Simulation summary

rev-vdW-DF2 run on bond scission in adsorbed Si3H8 yielding SiH3SiHSiH3* + H* on the Ni/Si termination of NiSi(010) (Miller indices for b < a < c) (remark: not checked against measurements; an adsorbate has partly split; the surface itself rearranges; a bond is so stretched that an adsorbate may be little more than its pieces) finished: reaction energy for separately adsorbed reactants and products = -0.86 eV
optB88-vdW//rev-vdW-DF2 run on reaction CH3C(C)C(C)CH2* + O* → CH3C(C)C(C)CH* + OH* on the Ru(10-11) surface (remark: not checked against measurements) finished: reaction energy for separately adsorbed reactants and products = 0.69 eV
r2SCAN+rVV10 run on clean Mo(110), reaction Mo(C6H6)2 → C12H11Mo* + H* (by C-H scission) at a full inhibitor layer of bis(dimethylamino)dimethylsilane (bound by SiMe2(NMe2)2 → SiC6H17N2* + ½ H2; 2.0 per nm²), less one molecule per cell,, A = 1.54 nm² per cell (remark: not checked against measurements; a structure isn't fully relaxed; the inhibitors move aside, over an unknown barrier) finished: ΔEr for forming the adsorbed products from the non-interacting reactants = -3.05 eV
RPBE//rev-vdW-DF2 run on SiClCH3* decomposition to CH3* + SiCl* on an Si-terminated IrSi(011) slab with axes labelled so that b < a < c (remark: not checked against measurements) finished: reaction energy for separately adsorbed reactants and products = -0.07 eV
RPBE//r2SCAN+rVV10 run on otherwise clean Si(001)-2x1 strained in plane by +1.5%, reaction BH2* → BH* + H* (decomposition of an adsorbed fragment; the group's H moves to a surface Si atom that is three or more bonds from its site, and its B atom bonds to a surface Si atom that is two bonds from its site) at the two atoms of one dimer (Si-BH2 and Si-H), A = 2.44 nm² per surface cell (remark: not checked against measurements; a bare dimer is flat rather than buckled in some state; on this stretched face a flat dimer may be lower; the surface rearranged as it relaxed) finished: ΔEr to the product at the lowest-energy site found = -0.74 eV
optB88-vdW//rev-vdW-DF2 run on the reaction Al(CH3)I2* → Al(CH3)I* + I* on Cu(111) (remark: this method puts whole depositions too far uphill; a bond is so stretched that an adsorbate may be little more than its pieces) finished: reaction energy for separately adsorbed reactants and products = 0.03 eV
r2SCAN+rVV10 run on methylated a-SiO2 (SiOCH model) with 2.8 Si-CH3 and 1.4 OH per nm², reaction O-[C3H9Si]* + Ru(acac)3 → O-Ru(acac)2* + [C3H9Si]acac (Ru(acac)3 = tris(acetylacetonato)ruthenium) at a full inhibitor layer of (dimethylamino)trimethylsilane (bound by SiMe3(NMe2) + H* → SiC3H9* + C2H7N; 0.7 per nm²), A = 1.45 nm² per cell (remark: not checked against measurements; one patch of a glass that a learned potential made; the slab may have a lower form) finished: ΔEr for forming the adsorbed products from the non-interacting reactants = 1.08 eV, ΔE, separated reactants → separated products = 2.03 eV
HSE06-D3(BJ)//r2SCAN+rVV10 run on a-Si3N4 with 4.3 NH2/nm² and 4.3 NH/nm², reaction Mo(MeCp)(CO)2(NO) → Mo(MeCp)(CO)(NO)* + CO (Mo(MeCp)(CO)2(NO) = dicarbonyl(methylcyclopentadienyl)(nitrosyl)molybdenum) at a full inhibitor layer of acetylacetone (enol) (bound by Hacac + NH2* → C5H7O2* + NH3; 3.4 per nm²), less one molecule per cell,, A = 1.16 nm² per cell (remark: not checked against measurements; its edge-sharing tetrahedra may be unusually reactive; one patch of a glass that a learned potential made; the slab has a lower form) finished: ΔEr for forming the adsorbed products from the non-interacting reactants = 1.13 eV, ΔE, separated reactants → separated products = 1.35 eV
r2SCAN+rVV10//rev-vdW-DF2 run on dissociation of adsorbed SiH2I into adsorbed SiH2 and adsorbed I on the Ru/Si-terminated (110) surface of CsCl-type RuSi (remark: not checked against measurements) finished: reaction energy for separately adsorbed reactants and products = -0.09 eV
optB88-vdW//rev-vdW-DF2 run on the reaction Al(acac)I* → Al(acac)* + I* on Al/Rh-terminated RhAl(110), acac: acetylacetonate (remark: this method puts whole depositions too far uphill; a pose with a barely broken bond is lower) finished: reaction energy for separately adsorbed reactants and products = -0.25 eV
RPBE//rev-vdW-DF2 run on the reaction CH3CH2OH* → CH3CHOH* + H* on Ni(111) (remark: not checked against measurements) finished: reaction energy for separately adsorbed reactants and products = 0.38 eV
optB88-vdW//rev-vdW-DF2 run on Ta(CO)3* → Ta(CO)2* + CO* on Al-terminated Al3Ta(110) (remark: this method puts whole depositions too far uphill) finished: reaction energy for separately adsorbed reactants and products = 0.90 eV